{"formula": "Co2NiSi6(001)", "sg": "Immm", "case": "11.2 Å thick layer", "xc": "WC", "work function Φ [eV]": 4.89}
{"formula": "Ge2Al2Se5", "sg": "P-3m1", "case": "atomically thin sheet, 2 monolayers", "xc": "rVV10", "E_vac − E_VBM [eV]": 5.32}
{"formula": "AsP(11-20)", "sg": "R3m", "case": "5.4 Å thick layer", "xc": "DFT (PBEsol)", "electron affinity [eV]": 4.74}
{"formula": "GaS", "sg": "P63mc", "case": "sheet, 2 layers", "xc": "r2SCAN+D3(BJ)", "cleaving energy [J/m^2]": 0.27}